According to PBE0-D3(BJ)//ωB97X-D3(BJ), cleavage of the SnCl(NH₂)–Cl bond in gas-phase SnCl₂(NH₂) (remark: not checked against measurements) has a bond dissociation energy (BDE) at 0 K of 2.03 eV.